DFT results

gas-phase dissociative ionization e⁻ + LaMe → La + CH3⁺ + 2 e⁻ by B2GP-PLYP-D3(BJ)//ωB97X-D3(BJ) (remark: not checked against measurements; spin-contaminated; an atom's spin-orbit lowering may be too small) => 0 K thermochemical limit for the reaction 12.44 eV
F⁻ + AlCl⁺ ion-pair channel of gas-phase AlFCl under electron impact by ωB97M-V//ωB97X-D3(BJ) (remark: not checked against measurements) => 0 K thermochemical limit for the reaction 10.38 eV
gas-phase DEA channel GeCl3(NiPr2) + e⁻ → GeCl3 + NiPr2⁻ by B2GP-PLYP-D3(BJ)//ωB97X-D3(BJ) (remark: not checked against measurements) => 0 K thermochemical limit for the reaction 2.40 eV
gas-phase dissociative ionization e⁻ + SnMeI2 → SnI2 + CH3⁺ + 2 e⁻ by r²SCAN-D4//ωB97X-D3(BJ) (remark: not checked against measurements) => 0 K thermochemical limit for the reaction 11.19 eV
dissociative attachment process e + PCl4 → Cl + PCl3⁻ in the gas phase by CCSD(T)//ωB97X-D3(BJ) (remark: not checked against measurements) => 0 K thermochemical limit for the reaction -0.43 eV
gas-phase NH2⁺ formation via e⁻ + Ta(NH2)2 → Ta(NH2) + NH2⁺ + 2e⁻ by PBE0-D3(BJ)//ωB97X-D3(BJ) (remark: not checked against measurements) => 0 K thermochemical limit for the reaction 15.42 eV
reaction AsI2(g) + e⁻ → AsI⁺(g) + I(g) + 2e⁻ by PBE0-D3(BJ)//ωB97X-D3(BJ) (remark: not checked against measurements) => 0 K thermochemical limit for the reaction 10.53 eV
gas-phase dissociative electron attachment e⁻ + Mo(NtBu)2Br → Mo(NtBu)2 + Br⁻ by r²SCAN-D4//ωB97X-D3(BJ) (remark: not checked against measurements; a ground state's spin is unsure) => 0 K thermochemical limit for the reaction 0.91 eV
reaction ZnH2(g) + e⁻ → ZnH⁺(g) + H(g) + 2e⁻ by PBE0-D3(BJ)//ωB97X-D3(BJ) (remark: not checked against measurements) => 0 K thermochemical limit for the reaction 11.13 eV
gas-phase OH⁺ formation via e⁻ + Mg(OH)2 → Mg(OH) + OH⁺ + 2e⁻ by ωB97M-V//ωB97X-D3(BJ) (remark: not checked against measurements) => 0 K thermochemical limit for the reaction 17.68 eV
the gas-phase dissociative ionization e⁻ + GeBr2I2 → GeBrI2⁺ + Br + 2 e⁻ by ωB97M-V//ωB97X-D3(BJ) (remark: not checked against measurements) => 0 K thermochemical limit for the reaction 10.68 eV
gas-phase ion-pair formation e⁻ + TiCl2(OtBu) → TiCl(OtBu)⁺ + Cl⁻ + e⁻ by B2GP-PLYP-D3(BJ)//ωB97X-D3(BJ) (remark: not checked against measurements) => 0 K thermochemical limit for the reaction 8.13 eV
gas-phase ion-pair formation e⁻ + SnMe3(NMe2) → SnMe2(NMe2)⁺ + CH3⁻ + e⁻ by r²SCAN-D4//ωB97X-D3(BJ) (remark: not checked against measurements) => 0 K thermochemical limit for the reaction 8.68 eV
gas-phase dissociative ionization e⁻ + ReMe4 → ReMe3⁺ + CH3 + 2 e⁻ by B2GP-PLYP-D3(BJ)//ωB97X-D3(BJ) (remark: not checked against measurements) => 0 K thermochemical limit for the reaction 9.21 eV
ionizing collision of an electron with a free CHF2Br molecule producing CHF2 + Br⁺ + 2e by PBE0-D3(BJ)//ωB97X-D3(BJ) => 0 K thermochemical limit for the reaction 14.66 eV
the gas-phase ion-pair formation e⁻ + AlMe(tBu) → Al(tBu)⁺ + CH3⁻ + e⁻ by ωB97M-V//ωB97X-D3(BJ) (remark: not checked against measurements) => 0 K thermochemical limit for the reaction 8.67 eV
gas-phase dissociative electron attachment e⁻ + MnMe(CO)4 → Mn(CO)4 + CH3⁻ by PBE0-D3(BJ)//ωB97X-D3(BJ) (remark: not checked against measurements; a ground state's spin is unsure) => 0 K thermochemical limit for the reaction 2.12 eV
ionizing collision of an electron with a free CHFBr molecule producing CHF + Br⁺ + 2e by ωB97M-V//ωB97X-D3(BJ) (remark: not checked against measurements) => 0 K thermochemical limit for the reaction 14.36 eV
the gas-phase dissociative electron attachment e⁻ + Pt(OH) → Pt⁻ + OH by PBE0-D3(BJ)//ωB97X-D3(BJ) (remark: not checked against measurements) => 0 K thermochemical limit for the reaction 1.06 eV
gas-phase dissociative electron attachment e⁻ + Hf(iPr)(OMe)3 → Hf(iPr)(OMe)2⁻ + OCH3 by ωB97M-V//ωB97X-D3(BJ) (remark: not checked against measurements) => 0 K thermochemical limit for the reaction 5.02 eV
F⁻ + OsOF3⁺ ion-pair channel of gas-phase OsOF4 under electron impact by PBE0-D3(BJ)//ωB97X-D3(BJ) (remark: not checked against measurements) => 0 K thermochemical limit for the reaction 10.90 eV
CO2⁻ formation from gaseous OAc by electron-induced dipolar dissociation with loss of CH3⁺, parent molecule: the neutral radical of the acetato ligand by CCSD(T)//ωB97X-D3(BJ) (remark: not checked against measurements) => 0 K thermochemical limit for the reaction 9.68 eV
the gas-phase dissociative electron attachment e⁻ + W(C6H6)(CO)2 → W(C6H6)(CO)⁻ + CO by r²SCAN-D4//ωB97X-D3(BJ) (remark: not checked against measurements; a ground state's spin is unsure) => 0 K thermochemical limit for the reaction 1.64 eV
gas-phase dissociative ionization e⁻ + Ta(NEt)Cl3 → TaCl3⁺ + NEt + 2 e⁻ by ωB97M-V//ωB97X-D3(BJ) (remark: not checked against measurements) => 0 K thermochemical limit for the reaction 13.63 eV
gas-phase dissociative ionization e⁻ + HMe-amd → CH3NCCH3⁺ + NHMe + 2 e⁻, parent molecule: N,N'-dimethylacetamidine by CCSD(T)//ωB97X-D3(BJ) => 0 K thermochemical limit for the reaction 9.47 eV
Br⁻ + SnI⁺ ion-pair channel of gas-phase SnBrI under electron impact by PBE0-D3(BJ)//ωB97X-D3(BJ) (remark: not checked against measurements) => 0 K thermochemical limit for the reaction 7.06 eV
the gas-phase dissociative ionization e⁻ + SiH(OEt)3 → Si(OEt)3⁺ + H + 2 e⁻ by PBE0-D3(BJ)//ωB97X-D3(BJ) (remark: not checked against measurements) => 0 K thermochemical limit for the reaction 9.80 eV
gas-phase DEA reaction MoO2(NH2) + e⁻ → MoO(NH2) + O⁻ by PBE0-D3(BJ)//ωB97X-D3(BJ) (remark: not checked against measurements) => 0 K thermochemical limit for the reaction 5.01 eV
gas-phase DEA reaction SiFCl3 + e⁻ → SiFCl2 + Cl⁻ by B2GP-PLYP-D3(BJ)//ωB97X-D3(BJ) (remark: not checked against measurements) => 0 K thermochemical limit for the reaction 1.21 eV
gas-phase dissociative ionization e⁻ + C4F10 → n-C4F9 + F⁺ + 2 e⁻, parent molecule: decafluorobutane by PBE0-D3(BJ)//ωB97X-D3(BJ) => 0 K thermochemical limit for the reaction 22.53 eV
the gas-phase dissociative ionization e⁻ + AsH(SiH3) → AsH + SiH3⁺ + 2 e⁻ by r²SCAN-D4//ωB97X-D3(BJ) (remark: not checked against measurements) => 0 K thermochemical limit for the reaction 10.87 eV
gas-phase dissociative ionization e⁻ + GeMe3(OCH2CF3) → GeMe2(OCH2CF3) + CH3⁺ + 2 e⁻ by PBE0-D3(BJ)//ωB97X-D3(BJ) (remark: not checked against measurements) => 0 K thermochemical limit for the reaction 13.32 eV